At the rev-vdW-DF2 level, the band of the bend of CH bonded to two C and Hf (mixed with the C-C stretch of CH bonded to two C and Hf; the highest in wavenumber of 7 such; 2 modes per cell) at the reacting site after the step O-H* + Hf(MeCp)2Me(OMe) → O-Hf(MeCp)Me(OMe)* + MeCpH on α-cristobalite SiO2(101) surface with 4.9 single silanol groups per nm² (cell area 1.6 nm²) (remark: not checked against measurements; the product may have lower forms) shows an IR intensity per cell from the dynamic dipole normal to the surface of 0.4 km/mol.